Simulation summary

formula, case, method, maximum Cl-Sn-N angle [degrees]
gaseous SnCl4(NCMe)⁺, "doublet, cation of: (acetonitrile)tetrachlorotin", ωB97X-D3(BJ), 156
gaseous SnCl3(NEt2)⁻, "doublet, anion of: trichloro(diethylamido)tin", ωB97X-D3(BJ), 103